{"formula": "Li₃Bi", "sg": "P6₃/mmc, #194", "xc": "PBE+D3", "m_e* [m_e]": 0.28}
{"formula": "Ba₂TiSnO₆", "sg": "P4/mmm, #123", "case": "P = 4 GPa", "xc": "GGA-PBEsol", "m_e* [m_e]": 0.40}
{"formula": "BiScAl₂O₆", "sg": "I4̄2m, #121", "case": "P = 4 GPa", "xc": "LAK", "m_e* [m_e]": 0.34}
{"formula": "RbAu₃Se₂", "sg": "P3̄m1, #164", "case": "+1.2% isotropic strain within the (0001) plane", "xc": "GLLB-SC", "m_e* [m_e]": 0.38}